DFT results

Al in Fm-3m, La on Al's site at the coherent twin boundary on (111) by PBEsol on rescaled r²SCAN geometries (VASP) (remark: not checked against measurements; the reference site may not be converged) -> E_seg at the site nearest the fault plane, negative for binding -0.152 eV, E_seg at the most stable site near the fault, negative for binding -0.156 eV